First-principles data

Formula & Symmetry & Theory & Remark & Highest phonon wavenumber at q = 0 (without LO–TO splitting) [cm⁻¹] \\
\hline
PdCuSbSeS & Cmc2$_{1}$ & SevenNet-0 (machine-learned potential) & without LO-TO splitting & 266 \\
MgCd3S2Se2 & Fmm2 & PET-OMAD-S (machine-learned potential) & without LO-TO splitting & 326 \\
FeCSi & C2/m & MACE-MPA-0 (machine-learned potential) & not the ground state; doubtful: it relaxed to a cell whose proportions differ from the given one's by over 8%; without LO-TO splitting & 587 \\
Pb2Pt2SSe3 & P4mm & PET-OMAD-S (machine-learned potential) & without LO-TO splitting & 317 \\
TiNbGa$_{2}$As$_{2}$ & P4mm & PBEsol & without LO-TO splitting & 277 \\
HfNi$_{4}$Au & F-43m & HSE06 & without LO-TO splitting & 372 \\
La$_{2}$N$_{3}$ & P-3m1 & PET-OMat-S (machine-learned potential) & without LO-TO splitting & 344 \\
BiCrI$_{6}$ & C2 & rVV10 & without LO-TO splitting & 209 \\
Sn6S5 & C2/m & PET-OMat-S (machine-learned potential) & without LO-TO splitting & 217 \\
Y$_{5}$P$_{4}$S & Immm & PET-OMat-S (machine-learned potential) & without LO-TO splitting & 298 \\
RuInF$_{6}$ & R-3m & PBEsol & not the ground state; without LO-TO splitting & 607 \\
Ga$_{3}$NBi$_{2}$ & P4/mmm & PBEsol & without LO-TO splitting & 241 \\
Na2LiCu3C6 & R32 & PBEsol & without LO-TO splitting & 1962 \\
C$_{40}$H$_{60}$N$_{2}$O$_{6}$ & P-1 & rVV10 & without LO-TO splitting & 3151 \\
Ag2CuAl & P4/mmm & PET-OMat-S (machine-learned potential) & without LO-TO splitting & 236 \\
Nb$_{3}$RhCo$_{4}$Ir$_{4}$ & P2/m & PET-OMat-S (machine-learned potential) & without LO-TO splitting & 237 \\